Calculated properties

Within LAK on r²SCAN geometries, an In atom (bonded to 6 O; 3.04 Å from the defect) at interstitial H (charge +1; as a hydroxyl; nearest metals Zn at 2.4 Å, In at 2.6 Å, In at 2.7 Å, In at 3.0 Å and In at 3.1 Å) in a-In-Zn-O (cation ratio In:Zn = 5:1) (remark: such values missed their lab check, which had only other elements; a learned potential made the glass) is found to have a ¹¹⁵In quadrupolar coupling constant C_Q of 136 MHz. Within HSE06, Zn on Si's site next to interstitial Co in diamond cubic Si in Fd-3m (net spin 0 μB at charge +1 and 1 μB at charge 0) (remark: may be a broken-symmetry spin state; the spin is unsure; such values missed their lab check) is found to have a relaxation energy in charge state +1, from the equilibrium geometry of charge state 0 of 0.10 eV, a Huang–Rhys factor in charge state +1, starting from the geometry of charge state 0 of 5.0, an effective phonon frequency ħΩ for charge state +1 in the +1/0 configuration coordinate diagram of 20 meV, a relaxation energy in charge state 0, from the equilibrium geometry of charge state +1 of 0.12 eV, a Huang–Rhys factor in charge state 0, starting from the geometry of charge state +1 of 5.3 and an effective phonon frequency ħΩ for charge state 0 in the +1/0 configuration coordinate diagram of 22 meV. Within LAK on r²SCAN geometries, an H on metal at interstitial H (charge -1) in amorphous In-Ga-Zn oxide (In:Ga:Zn = 1:2:1) (remark: such values missed their lab check, which had only other elements; a learned potential made the glass; most sites include a lasting rearrangement of the glass; most sites probably have a lower form) is found to have a mean abs(C_Q) of ²H over 3 sites coordinated by 1 In of 0.060 MHz and a mean abs(C_Q) of ²H over 3 sites coordinated by 1 In and 1 Ga of 0.081 MHz. Li on Zn's site next to N on O's site in InGaZnO4 in P2/m (with its cations ordered, on the O site with 2 Ga + 2 Zn neighbours at a mean 2.03 Å, net spin 2 μB at charge +2 and 1 μB at charge +1, in a metastable form at charge +1) was studied in r²SCAN + one-dimensional multiphonon theory with HSE06 coupling (remark: one charge is never the lowest (negative U); from an extrapolated curve; other routes probably dominate; such values missed their lab check badly, and real capture can be far faster), where its hole-capture cross section of the +1 charge state at 300 K, direct multiphonon process equals 5.7e-23 cm². Within PBEsol on r²SCAN geometries, the recoil ejection of Ni from the surface of bare NiSi(010), in the setting Pnma, whose b is the shortest axis (kick along the outward normal to the Ni atom, which has 3 Ni-Ni and 4 Ni-Si bonds to the surface and lies 0.03 Å below the highest atom, 1.13 nm² cell at 0 K) (remark: not checked against measurements) is found to have an E_removal (neutral Ni to infinite separation, unrelaxed) of 6.79 eV. 3.0×10²¹ cm⁻³ Pb-doped SiC (polytype 4H, P63mc, C-site dopant fraction 6.25%) (charge-neutral periodic doping, hexagonal site bonded to 4 silicon atoms, cell fixed to the undoped r2SCAN lattice, dopant site symmetry 3m, no spin-orbit interaction) was studied in r2SCAN (remark: not checked against measurements; the structure may be peculiar to so small a cell; another form is close in energy, and other methods may prefer it; the doped cell is a semimetal), where its doped-to-undoped conduction band velocity ratio at the filling level for one electron per dopant, corrected for supercell band folding equals 0.92, its conduction-band unfolding weight at the nominal Fermi energy for one electron per impurity equals 72 %, its Pb contribution to the conduction band at the energy reached by filling it with one electron per dopant equals 5.5 % and its conduction-band character from the original atom on the dopant site before substitution, at the one-electron-per-dopant Fermi level equals 1.5 %. Within a collision-limit estimate on r²SCAN-D4//PBE0-D3(BJ), the gas-phase reaction MoCl3(NMe2)2 → MoCl3(NMe2) + NMe2 (remark: not checked against measurements) is found to have an upper-limit estimate of log10(k∞ / s⁻¹) at T = 200 °C of -1.7 and an upper-limit estimate of log10(k∞ / s⁻¹) at T = 300 °C of 1.9. Within harmonic transition-state theory on rev-vdW-DF2, the reaction Al(N(CH3)2)2I* → Al(N(CH3)2)I* + N(CH3)2* on Al-terminated D023-ZrAl3(110) (remark: this method missed its lab check on barriers) is found to have a log10 of the forward rate coefficient in s⁻¹ at 200 °C of 6.7, a log10 of the forward rate coefficient in s⁻¹ at 300 °C of 7.8, a log10 of the forward rate coefficient in s⁻¹ at 400 °C of 8.7, a log10 of the backward rate constant in site⁻¹ s⁻¹ at 300 °C and unit coverages of 3.6 and a base-10 logarithm of the reactive sticking coefficient at 300 °C of 0.0. A Cd–Zn defect pair (Cd(Ga)–Zn(Ga)) in wurtzite GaN (charge -1, spin 1/2, about C1 symmetry, nucleus: Ga with 4 N at 1.92 to 1.95 Å, 1.92 Å from the atom with the most spin) was studied in PBEsol on HSE06 geometries, where its CQ(⁶⁹Ga) equals 5.33 MHz and its site spin magnetisation (Voronoi-cell integration) equals 0.001 electrons. Within harmonic transition-state theory on optB88-vdW//rev-vdW-DF2, the reaction NH* + O* → OH* + N* on Si-terminated CoSi2(111) precovered with 9.9 N per nm² (cell cross-section 1.12 nm^2) (remark: the same calculation in rev-vdW-DF2 missed its lab check on clean surfaces' barriers; the surface itself rearranges; the layer rearranges into a higher form than its reference, and a lower one may exist; the program warned about an electronic state; may include a further rebuilding of the surface) is found to have a log10 of the backward rate constant in site⁻¹ s⁻¹ at 300 °C and unit coverages of 8.2. zb-Al₀.₇₅Sc₀.₂₅N:Ca,Si with Ca on 2.08% and Si on 2.08% of cation sites (unstressed, disorder represented by a single Al₃₄Sc₁₂SiCaN₄₈ quasirandom cell) was studied in r²SCAN+rVV10, where its effective CN of Si equals 4.0, its mean Si bond length equals 1.788 angstrom, its effective CN of N equals 3.8 and its mean N bond length equals 1.933 angstrom. Within optB88-vdW//rev-vdW-DF2, the reaction HCOOH* → COOH* + H* on Ir(211) precovered with 1.8 CH2CHCH2 per nm² (1.09 nm² cell) (remark: the same calculation in rev-vdW-DF2 missed its lab check on clean surfaces' barriers; any barrier to entering the layer is left out) is found to have an apparent activation barrier, referenced to the gas-phase reactant of -0.89 eV. the short-circuited Co/wz-ZnO/Co heterostructure with all layers (0001)-oriented (8 cation layers, hcp Co electrodes strained to the film's in-plane lattice, abrupt interfaces, single domain) was studied in r²SCAN+rVV10 (remark: this method missed its lab check; an electrode reconstructed; carriers spilled into the film in r2SCAN+rVV10, so barriers and fields reflect a pinned band edge, not the interface; includes any change in the interface's bonding), where its electron barrier with polarization pointing away from the electrode minus that with it pointing toward the electrode equals -1.01 eV and its screening length λ_eff equals -0.049 angstrom. Within LDA on r²SCAN+rVV10 geometries, a Pca2_1 ZrO₂ (011) slab in vacuum (8 cation layers) (polar axis [001], adsorbed species: NH₂⁻ (positive face) and H⁺ (negative face), 1 each per 38 Å²) (remark: not checked against measurements; the bare film is only metastable) is found to have a total-energy change per pair of compensating surface charges, relative to the bare film, with NH₃ consumed (negative if favored) of -2.131 eV. An ordered monolayer of the carboxylic acid C8H8O2 (R-COOH → RCOO* + ½ H2, R = benzyl) on unmodified TiN (100) surface was studied in BEEF-vdW on rev-vdW-DF2 geometries (remark: not checked against measurements; a small difference, which magnifies errors), where its energy change per molecule added on taking the packing density from 3.20 to 3.74 per nm² (negative if energy is released) equals -2.1 eV and its energy change per molecule added on taking the packing density from 3.74 to 4.48 per nm² (negative if energy is released) equals -2.0 eV. Within r²SCAN ΔSCF on r²SCAN+rVV10 geometries, a C atom (bonded to 2 H, O and C) of intact adsorbed EtOH on bare Si₀.₅Ge₀.₅(100) in the p(2×2) buckled-dimer reconstruction (coverage 0.82 × 10¹⁴ cm⁻²) (remark: not checked against measurements; one random arrangement of the alloy) is found to have an initial-state part of the C 1s shift (relative to C bonded to 2 H, O and C in gaseous EtOH) of 2.03 eV. Within HSE06 on r²SCAN geometries, an O atom (bonded to 2 Ga and 1 Zn at 1.79 to 1.97 Å) in a-Ga-Zn-O (cation ratio Ga:Zn = 2:1) (defect-free, melt-quenched sample 7) (remark: such values missed their lab check; a learned potential made the glass; the sign means little, as η is near 1) is found to have a ¹⁷O quadrupole coupling constant (C_Q) of 5.36 MHz. Within LAK with a full core hole on r²SCAN geometries, an O atom (neighbours Ga at 1.92 Å (which has 4 O), Ga at 2.00 Å (5 O), In at 2.32 Å (6 O), In at 2.34 Å (6 O); 2.5 Å from the defect) at an O vacancy (charge +2; the missing O was bonded to 3 In and 1 Ga; nearest metals In at 2.0 Å, In at 2.0 Å, Ga at 2.2 Å, In at 2.6 Å and Ga at 3.7 Å) in amorphous In-Ga oxide (In:Ga = 3:1) (remark: such values missed their lab check; a learned potential made the glass) is found to have a defect-induced shift of the same atom's O K-edge onset of -0.01 eV and an O K-edge NEXAFS centroid shift referenced to the same atom without the defect of 0.05 eV. Within DD-PBE0 on HSE06 geometries, a La–vacancy defect pair (La(Hf)–Vac(O)) in hafnon (HfSiO₄) (charge +2, spin 1/2, about C1 symmetry, nucleus: O with 1 Si at 1.65 Å and 2 Hf at 2.10 to 2.88 Å, with the most spin) (remark: the defect's images may have set the spin's place) is found to have a ¹⁷O isotropic hyperfine coupling constant of -55.7 MHz, an axial component of the ¹⁷O hyperfine tensor, (A∥ − A_iso)/2 of -96.9 MHz, a CQ(¹⁷O) of -10.0 MHz and a site spin magnetisation (Voronoi-cell integration) of 0.594 electrons. the reaction 8/3 Ti(CH3)Cl3(g) + 8/3 [Al(CH3)2Cl]2(g) → TiAl2(s) + 5/3 TiCl4(g) + 10/3 Al(CH3)Cl2(g) + 10 CH3(g) was studied in optB88-vdW//rev-vdW-DF2 (remark: this method missed its lab check, putting depositions too far uphill), where its ΔE_rxn (electronic) equals 20.81 eV, its ΔG_rxn (200 °C, each gas at 1 bar) equals 13.19 eV, its ΔG_rxn (300 °C, each gas at 1 bar) equals 11.82 eV and its ΔG_rxn (400 °C, each gas at 1 bar) equals 10.47 eV. the surface reaction MoO(OH)I₂_ads → MoOI₂_ads + OH_ads over Mo(111) was studied in harmonic transition-state theory on rev-vdW-DF2 (remark: this method missed its lab check on barriers; a bond is so stretched that an adsorbate may be little more than its pieces), where its log10 of the backward rate constant in site⁻¹ s⁻¹ at 300 °C and unit coverages equals 11.3. Within r2SCAN, heavily doped InP (F-43m) with 3.12% substitution of In by Hg ([Hg] = 6.1×10²⁰ cm⁻³) (periodic dopant array, charge state q = 0, cell fixed to the undoped r2SCAN+rVV10 lattice, no SOC) (remark: the same calculation in HSE06 missed its lab check) is found to have a calculated Δ(EC − EV) on doping for the host-like band edges of -0.081 eV. Within r2SCAN, a Cu–Ga defect pair (Cu(Ga)–Ga(As)) in cubic GaAs (charge -2, atom: Cu with 3 As at 2.33 Å and 1 Ga at 2.66 Å, part of the defect) is found to have a ground-state Bader charge of Cu of 0.13 e. The reaction I(g) → I(surface) on aluminum (100) surface, bare before adsorption, with 12.6 × 10¹⁴ I atoms/cm² adsorbed (1.27 nm^2 surface supercell) was studied in r²SCAN+rVV10 (remark: this method missed its lab check; a lower structure may exist; a rebuilt layer, which a real surface needn't reach), where its integral reaction energy at this coverage, averaged from zero coverage equals -2.34 eV. Within PBEsol on rescaled r²SCAN geometries, an extra B atom in amorphous TaN (mean over cells, without zero-point energy) (remark: not checked against measurements; for H in metallic glasses such barriers are mostly above the measured ones; a learned potential made the glass) is found to have a permeation activation energy per atom, from α-rhombohedral B of 2.53 eV. The etch step *Al + *OH + HCl(g) + H2O(g) → *Al-Cl + H2O(g) + H2O(g) (HCl turning OH into H2O, with H2O as the proton's relay) on alpha-Al₂O₃(0001) bearing 5.1 terminal OH/nm² and 5.1 bridging OH/nm² (supercell cross-section 1.37 nm²) was studied in r²SCAN+rVV10, where its position of the slab's highest filled level prior to reaction, with the vacuum level set to zero equals -7.48 eV, its LUMO level of the slab before the etch step (E_vac = 0) equals -1.76 eV, its highest occupied energy level of the slab relative to vacuum after the reaction step and removal of any gaseous product equals -7.71 eV and its bottom of the slab's unoccupied states relative to vacuum at the end of the step, with any evolved gas removed equals -1.98 eV. Within PBEsol on r²SCAN geometries, a single interstitial Ni atom in a-WO₃ (mean over the most stable site of each cell) (remark: not checked against measurements; a learned potential made the glass; charge or spin leaves the guest in some cells; this method may prefer other sites) is found to have a (3+/2+) triple donor level above the valence band of 0.42 eV. Within binary-encounter-Bethe (BEB) theory on G0W0 levels//ωB97X-D3(BJ), gaseous Nb(O)Me (name: methyloxoniobium) (remark: not checked against measurements) is found to have a total ionization cross section at an incident electron energy of 8 eV of 0.124 Å², a total ionization cross section at an incident electron energy of 10 eV of 0.662 Å², a total ionization cross section at an incident electron energy of 12 eV of 1.39 Å², a total ionization cross section at an incident electron energy of 15 eV of 2.98 Å², a total ionization cross section at an incident electron energy of 20 eV of 5.45 Å² and a total ionization cross section at an incident electron energy of 30 eV of 8.45 Å². Within r²SCAN+rVV10, the band of the symmetric C-H stretch of CH2 bonded to C and three Ru (one mode per cell) at the reacting site before the step Et* → CH2=CH2* + H* (earlier: Et is adsorbed alone) on uncovered (0001) face of ruthenium (supercell cross-section 1.0 nm²) (remark: not checked against measurements) is found to have an absolute IR intensity A per cell (E-field perpendicular to the surface) of 4.9 km/mol. an unsupported (001) nanosheet comprising 6 cationic layers of m-ZrO₂ (P21/c) (2×1 in-plane supercell, bare slab, 1 La replacing Zr plus 1 F replacing O in a 54 Å² cell, dopants in the topmost cation layer) was studied in r²SCAN+rVV10 (remark: not checked against measurements), where its average effective coordination number of La equals 3.7, its mean lanthanum bond length ⟨d⟩ equals 2.290 angstrom, its mean QTAIM charge of La equals 2.18 e, its mean count of cations coordinating F equals 2, its mean fluorine bond length ⟨d⟩ equals 2.360 angstrom and its mean QTAIM charge of F equals -0.81 e. Within r²SCAN+rVV10, polar orthorhombic Hf₀.₅Zr₀.₅O₂ whose cation sites are 6.25% La and 3.12% Ce, with 1.56% of the O sites vacant to compensate (at zero stress, one Zr₁₅Hf₁₄La₂CeO₆₃ SQS realization, spatially uniform switching, roles of polar and spacer layers exchanged) is found to have a VTS per cation of 34.48 Å³ and a calculated band gap Eg (at the transition state) of 2.54 eV. A Ga atom (with a share of the trapped electrons; neighbours O at 1.86, 1.87 and 1.89 Å; H at 1.53 Å; nearest metal Zn at 2.90 Å; 1.53 Å from the defect) at an O vacancy with one H 3.9 Å away (charge -1; as H on metal; the missing O was bonded to 3 Ga; the metals nearest to the vacant site are Ga at 1.3 Å, Ga at 1.5 Å, Zn at 1.8 Å, Zn at 3.2 Å and Zn at 3.3 Å) in a-Ga-Zn-O (cation ratio Ga:Zn = 1:1) was studied in HSE06 on r²SCAN geometries (remark: such values missed their lab check; a learned potential made the glass; metals trap two of the electrons), where its ⁷¹Ga quadrupole coupling constant (C_Q) equals -27.6 MHz and its electric field gradient asymmetry parameter equals 0.37.